- Ba3 O9 Sn1 Ti2 (space group Cmmm, No. 65), +2.4% [100] uniaxial strain: HSE03 calculated smallest direct gap 3.531 eV
- Bi1 In1 (space group F-43m, No. 216): LDA (remark: doubtful) density of states within about 0.2 eV of the Fermi level 0.081 states/eV per atom
- HfMo4CN4 (space group Imm2): GGA-PBEsol density of states within about 0.2 eV of the Fermi level 0.510 states/eV per atom
- Ba1 O6 Sr1 Ti2 (space group Pmm2, No. 25): GGA-PBE volume 12.9 Å³ per atom